DFT results

- reconstructed amorphous SiO2 with F, one impact of a neutral 25 eV H atom, at normal incidence, lateral offsets 0.56 Å from F (1.4 Å down from the top) and 0.92 Å from Si (2.3 Å down from the top), surface at 0 K: r²SCAN molecular dynamics (remark: one trajectory, not a mean; a learned potential made the glass) kinetic energy of the remaining atoms at the end of the simulation (69 fs) 6.81 eV, ΔE_pot at end of run (69 fs) 6.83 eV, energy transferred to the surrounding solid, modelled by damping, over the full 69 fs trajectory 0.29 eV
- bare monoclinic HfO2(-111), one impact of a neutral 25 eV Ar atom, incident at 30° from the normal, on a line that passes 0.55 Å from Hf 1.2 Å below the top and 1.68 Å from O 0.6 Å below the top, slab at 0 K: r²SCAN molecular dynamics (remark: one trajectory, not a mean) kinetic energy of the remaining atoms at the end of the simulation (154 fs) 4.71 eV, ΔE_pot at end of run (154 fs) 7.70 eV, energy transferred to the surrounding solid, modelled by damping, over the full 154 fs trajectory 0.58 eV
- initially bare Si(100), with buckled dimers (p(2×2)), after adding 10.2 Cl per nm², one impact of a neutral 35 eV Ar atom, incident along the normal, aimed at a point 0.1 Å from the highest Si atom, on a line that passes 1.85 Å from Cl 1.0 Å above the top and 0.10 Å from Si at the top, slab at 0 K: r²SCAN molecular dynamics (remark: one trajectory, not a mean) kinetic energy of the remaining atoms at the end of the simulation (671 fs) 6.24 eV, ΔE_pot at end of run (671 fs) 10.46 eV, energy transferred to the surrounding solid, modelled by damping, over the full 671 fs trajectory 14.51 eV